Crystal, Space group, Theory, Density [g/cm³], Energy above competing phases [meV/atom], Cohesive energy [eV/atom], States at Fermi level [per eV per atom]
YPd2Be3, Cmmm, DFT-r2SCAN, 6.67, 15, 4.51, 0.39